DFT results

* cubic La3Cu3Sb4 (lanthanum copper antimonide) [#220], antimony vacancy defect (VSb): r²SCAN with HSE06 band edges number of singly occupied orbitals in the 0 charge state 1, number of singly occupied orbitals in the -1 charge state 0.00
* parascandolaite (KMgF3), magnesium-site vanadium: r²SCAN with HSE06 band edges number of singly occupied orbitals in the +3 charge state 0.00, number of singly occupied orbitals in the +2 charge state 1, number of singly occupied orbitals in the +1 charge state 2, number of singly occupied orbitals in the 0 charge state 3
* monoclinic Zn2GeSiN4 [#4], germanium-site aluminum (AlGe): r²SCAN with HSE06 band edges (remark: further charges may be stable) number of singly occupied orbitals in the 0 charge state 1, number of singly occupied orbitals in the -1 charge state 0.00
* rhombohedral ordered Hg0.5Cd0.5O [#166], interstitial oxygen (O_i): r²SCAN with HSE06 band edges (remark: further charges may be stable) number of singly occupied orbitals in the 0 charge state 0.00, number of singly occupied orbitals in the -1 charge state 1, number of singly occupied orbitals in the -2 charge state 0.00
* Cd4Se3S [Pmn21], interstitial S: r²SCAN+rVV10 with HSE06 band edges number of singly occupied orbitals in the +1 charge state 1, number of singly occupied orbitals in the 0 charge state 0.00
* trigonal SrBi2O6 (strontium bismuth oxide) [#162], interstitial bismuth (Bi_i): r²SCAN with HSE06 band edges (remark: further charges may be stable) number of singly occupied orbitals in the +3 charge state 0.00, number of singly occupied orbitals in the +2 charge state 1, number of singly occupied orbitals in the +1 charge state 0.00
* orthorhombic Na2CuH3 (sodium copper hydride) [#64], interstitial hydrogen (H_i): r²SCAN with HSE06 band edges number of singly occupied orbitals in the +1 charge state 0.00, number of singly occupied orbitals in the 0 charge state 1, number of singly occupied orbitals in the -1 charge state 0.00
* olivine-type Mg2SnS4, antisite magnesium on the tin sublattice (MgSn): r²SCAN with HSE06 band edges (remark: further charges may be stable) number of singly occupied orbitals in the +3 charge state 1, number of singly occupied orbitals in the +2 charge state 0.00, number of singly occupied orbitals in the -1 charge state 1, number of singly occupied orbitals in the -2 charge state 0.00